Simulation summary

Within r2SCAN meta-GGA, Pd at the Σ27 (115)[1-10] symmetric tilt grain boundary in fcc Cu (one solute atom per 1.00 nm²) (remark: not checked against measurements) is found to have a free-surface segregation energy from a substitutional site in bulk Cu (negative if bound) (solute at its most stable site on either fracture surface) of -0.21 eV.
Within r2SCAN meta-GGA, In at the coincidence interface of Cu(111) with Ti(0001) (one solute atom per 0.66 nm², matched at 4:3 surface cells, rotated by 30°, Ti strained by -0.6% and -0.6%) (remark: not checked against measurements; an idealized interface, with no sites tried inside the Ti; the conductor would break within itself first) is found to have a free-surface segregation energy from a substitutional site in bulk Cu (negative if bound) (solute on the Ti fracture surface) of -0.98 eV.